Calculated properties

formula, symmetry, case, method, ΔE vs. the undeformed cell [meV per atom], average in-plane stress (σxx + σyy)/2 (tensile > 0) [GPa]
Ba₂GaNbO₆, "Fm3̄m, cubic", -3% (111) biaxial strain, optB88-vdW, 28.03, -11.40